Calculated properties

hybrid DFT (HSE06) gives Fe replacing Al (Fe_Al) in wurtzite AlN (charge 0, spin 5/2, about C3v symmetry, nucleus: Al with 4 N at 1.89 to 1.90 Å, 4.97 Å from the atom with the most spin) (remark: the isotropic part lacks core polarization) a ²⁷Al isotropic hyperfine coupling constant of 0.27 MHz and a ²⁷Al anisotropic hyperfine constant b (A∥ = a + 2b) of 0.20 MHz.
hybrid DFT (HSE06) predicts that the vacancy-Hf pair (v_O–Hf_Al) in corundum (Al2O3) (charge -2, spin 1/2, about C1 symmetry, nucleus: Al with 3 O at 1.78 to 1.88 Å, 2.57 Å from the atom with the most spin) (remark: the isotropic part lacks core polarization) has a ²⁷Al isotropic hyperfine coupling constant of 101 MHz and a ²⁷Al anisotropic hyperfine constant b (A∥ = a + 2b) of 5.54 MHz.